* o-hafnium oxide (Pca2₁), Mgᵢ center, in the lowest-energy configuration along its migration path: DFT-PBEsol (remark: not checked against measurements) lowest principal value of the defect elastic dipole, q = +2, Fermi energy at the valence-band maximum (expansion positive) 12.8 eV, elastic dipole P_mid (intermediate eigenvalue, positive for outward expansion of the crystal), charge +2, E_F = VBM 15.4 eV, highest principal component of the elastic dipole tensor, P_max (charge state +2, Fermi level at the valence band maximum, positive for expansion of the host) 29.7 eV
* 4H-silicon carbide (P6₃mc), v(C)–O(C) pair, in the lowest-energy configuration along its migration path: hybrid DFT (HSE06) (remark: a rival form or path lies close; not checked against measurements) minimum principal component of the elastic dipole tensor for q = 0 (positive = expansive) -23.5 eV, second-largest principal component of the elastic dipole tensor for charge state 0 (positive if the defect expands the lattice) 3.4 eV, P_1 in the 0 charge state (elastic dipole principal values ordered P_1 ≥ P_2 ≥ P_3, positive for dilatation of the crystal) 12.4 eV
* silicon, Sn(Si)–B(Si) pair, most stable configuration of each charge state: DD-r2SCAN lowest principal value of the defect elastic dipole, q = -1, Fermi energy at the valence-band maximum (expansion positive) -4.1 eV, elastic dipole P_mid (intermediate eigenvalue, positive for outward expansion of the crystal), charge -1, E_F = VBM -4.1 eV, highest principal component of the elastic dipole tensor, P_max (charge state -1, Fermi level at the valence band maximum, positive for expansion of the host) -2.6 eV